DFT results

## RbZn4As3 (P4/mmm), neutral Rb vacancy, 32-atom cell, from the pure elements
revTPSS results
remark: doubtful: it includes the strain energy of another functional's geometry
ΔEf: 1.99 eV

## Zr2TiC3(001) surface (Immm), slab thickness = 4.9 Å
DFT-PBE results
surface energy σ: 3.24 J m-2